{"compound": "amorphous oxide with a metal composition of In:Ga:Zn = 10:1:1", "system": "O atom (neighbours Ga at 1.86 Å (which has 3 O), Zn at 2.08 Å (4 O), In at 2.20 Å (5 O), In at 2.39 Å (6 O); 2.21 Å from the defect) at an O vacancy (charge +1; the missing O was bonded to 2 Ga and 1 Zn; nearest metals Ga at 1.8 Å, Ga at 1.9 Å, Zn at 2.1 Å, Ga at 3.2 Å and In at 3.5 Å)", "method": "HSE06 on r²SCAN geometries", "remark": "a learned potential made the glass; it may ionize in a larger cell; this form is never the stable one in HSE06", "net s spin on the atom (in its PAW sphere) [electrons]": 0.008, "net p spin on the atom (in its PAW sphere) [electrons]": 0.039}
{"compound": "InGaZnO4", "space_group": "P2/m", "system": "interstitial O, with its cations ordered, in its lowest form at each charge", "method": "DFT (r2SCAN)", "remark": "not checked against measurements", "lowest principal value of the elastic dipole (positive if it expands the crystal) (charge -2, Fermi level at the valence band top) [eV]": -2.1, "middle principal value of the elastic dipole (positive if it expands the crystal) (charge -2, Fermi level at the valence band top) [eV]": 9.8, "highest principal value of the elastic dipole (positive if it expands the crystal) (charge -2, Fermi level at the valence band top) [eV]": 14.7}
{"compound": "3-atom tantalum cluster on the (111) surface of aluminum", "system": "lowest-lying isomer found, unreacted with the support", "method": "r²SCAN+rVV10", "remark": "this method missed its lab check", "binding energy per atom against isolated adatoms (positive if bound) [eV]": 1.82, "energy per atom relative to the bulk metal [eV]": 2.19, "binding energy per atom against free atoms (positive if bound) [eV]": 6.12}
{"compound": "C49 TiSi2", "method": "DFT (PBEsol)", "remark": "not checked against measurements", "ballistic conductance per area (across the (111) plane) [×10¹⁵ S/m²]": 0.401, "ballistic conductance per area (mean over all planes) [×10¹⁵ S/m²]": 0.354}
{"compound": "unmodified ruthenium (0001)", "system": "ordered monolayer of the alcohol C12H26O (R-OH → RO* + ½ H2, R = dodecyl)", "method": "BEEF-vdW on rev-vdW-DF2 geometries", "remark": "not checked against measurements; a small difference, which magnifies errors", "reaction energy per added molecule (on going from 3.97 to 4.54 per nm², negative if favourable) [eV]": -0.2, "reaction energy per added molecule (on going from 4.54 to 5.29 per nm², negative if favourable) [eV]": -2.2}
{"compound": "amorphous SiO2 with a surface OH density of 4.1 nm⁻²", "system": "band of the N-C stretch of CH3 bonded to N (mixed with the N-C stretch of CH2 bonded to C and N; skeletal bend at Hf bonded to three N and O; the highest in wavenumber of 3 such; one mode per cell) at the reacting site after the step O-H* + Hf(NEtMe)4 → O-Hf(NEtMe)3* + HNEtMe, lateral cell size 1.5 nm²", "method": "rev-vdW-DF2", "remark": "such values missed their lab check in r2SCAN+rVV10; one small patch, and a learned potential made the glass; the product may have lower forms", "harmonic wavenumber [cm-1]": 1150}
{"compound": "aqueous cleavage of the Si-H bond of Si(SiH3)3-H (a cluster model of silicon) by F⁻ with NH4⁺", "system": "reactants plus 3 explicit H2O, preformed etchant complex conc. 1 M, associative mechanism", "method": "r²SCAN-D4/SMD//B3LYP-D4", "remark": "this method missed its lab check; the change with temperature is unreliable", "log10 of the Eyring rate per bond in s⁻¹ (80 °C, 1 mol/L of preassociated etchant)": -1.6}
{"compound": "wurtzite ZnO with Be on 33.3% of the cation sites", "system": "stress-free, one quasi-random Zn32Be16O48 cell", "method": "DFT (PBEsol)", "remark": "not checked against measurements", "lattice constant a [Å]": 3.052, "lattice constant c [Å]": 4.921}
{"compound": "Mo", "space_group": "#229", "system": "unsupported 3.94-nm-thick nanosheet with (100) faces, made, 25-monolayer film, J ∥ [011], 300 K", "method": "PBEsol + non-self-consistent spin-orbit coupling on rescaled r²SCAN geometries", "remark": "not checked against measurements", "ballistic conductance per width [G₀/nm]": 40.8, "ballistic conductance per cross-sectional area [×10¹⁵ S/m²]": 0.808, "ratio to the bulk's ballistic conductance per area": 0.661, "ratio to the bulk's conductivity (at the same constant relaxation time)": 0.427}
{"compound": "aqueous [Fe(C2H3N3)(OH)(H2O)4]²⁺", "system": "octahedral, sextet, ligand bound by 1 ring N, protonated at ring N; ligand, in any protonation state: 1,2,4-triazole", "method": "B3LYP-D4/C-PCM with no outer waters", "highest harmonic wavenumber [cm-1]": 3817}
{"compound": "SiMe2(NMe2)2 adsorbed on amorphous HfO2 with 6.7 OH per nm²", "system": "adsorbed without dissociation, 0.84/nm²", "method": "r²SCAN+rVV10", "remark": "one small patch, and a learned potential made the glass", "deformation energy of the surface [eV]": 0.33, "deformation energy of the adsorbate [eV]": 0.32, "interaction energy of the deformed adsorbate and surface [eV]": -1.87, "nonlocal dispersion term of the adsorption energy [eV]": -0.77}
{"compound": "amorphous oxide with a metal composition of In:Ga:Zn = 2:1:3", "system": "Ga atom (bonded to 4 O at 1.80 to 1.86 Å), defect-free, melt-quenched sample 1", "method": "DFT (r2SCAN)", "remark": "such values missed their lab check; a learned potential made the glass", "quadrupole coupling C_Q of ⁷¹Ga [MHz]": -10.8, "field-gradient asymmetry η": 0.59}